Computed values

Task: estimate the r2SCAN+U shifted to the HSE06 gap result for F6FeHg in P-1, No. 2.
Answer: computed onset–gap separation (E_onset − E_gap) 0.13 eV, threshold energy for direct absorption of 10 per micrometer 2.44 eV, direct absorption coefficient at 589 nm 0.00 per μm and ideal PCE at 0.5 μm absorber thickness (direct transitions only) 14.0 %

Q: What does r2SCAN shifted to the HSE06 gap give for BaIr4Se8 in C2/m, No. 12?
A: The computed onset–gap separation (E_onset − E_gap) is 0.28 eV, the threshold energy for direct absorption of 10 per micrometer is 1.90 eV, the direct absorption coefficient at 589 nm is 12 per μm and the ideal PCE at 0.5 μm absorber thickness (direct transitions only) is 24.4 %.

Q: What does r2SCAN shifted to the HSE06 gap give for Na4SbO5 in I4?
A: The computed onset–gap separation (E_onset − E_gap) is 0.00 eV, the threshold energy for direct absorption of 10 per micrometer is 1.01 eV and the ideal PCE at 0.5 μm absorber thickness (direct transitions only) is 24.0 %.

Q: What does r2SCAN shifted to the HSE06 gap + SOC give for BiCs4Li2Sb in P-6m2, No. 187?
A: The computed onset–gap separation (E_onset − E_gap) is 0.44 eV, the threshold energy for direct absorption of 10 per micrometer is 1.53 eV, the direct absorption coefficient at 589 nm is 25 per μm and the ideal PCE at 0.5 μm absorber thickness (direct transitions only) is 16.2 %.